Calculated properties

Calculations on ZnN2H4Te (P21) with HSE yield an ε_∞ of 4.37, a real part of the refractive index of 2.09, a double refraction of 0.334, a below-gap reflectance of 0.125 and an electronic polarizability α_e of 12.9 Å³ per formula unit.
With r²SCAN, we obtain for La5O2NS4 (C2/m, monoclinic) an ε_∞ of 5.92, a lattice contribution to the permittivity ε_latt of 14.0, a real part of the refractive index of 2.43, a double refraction of 0.097, a below-gap reflectance of 0.174 and an electronic polarizability α_e of 39.5 Å³ per formula unit.